1. HfAsO4F (space group C2/m), neutral arsenic vacancy defect, periodic cell with 28 atoms: WC total magnetization of the cell 1 μ_B, largest on-site spin moment 0.804 μ_B
2. BaCu3O4 (space group Cmmm), tungsten dopant on a copper site (site 1 of 2), substitution level 1/12: r2SCAN (remark: doubtful: the moment doesn't fit the electron count, so bands are partly filled on this k-mesh) total magnetization of the cell 3.176 μ_B, largest on-site spin moment 0.528 μ_B
3. LaSbO4 (space group C2/c), N substituting for O (4-fold site), 1 in 16: WC total magnetization of the cell 1 μ_B, largest on-site spin moment 0.620 μ_B
4. Ag3CuIn4Te8 (space group P-4), zirconium dopant on an indium site (site 2 of 3), substitution level 1/8: PBEsol total magnetization of the cell 0.926 μ_B, largest on-site spin moment 0.433 μ_B